cubic Cd3SbBr3 in Pm-3m by DFT (r2SCAN) -> formation energy from the elements -0.70 eV/atom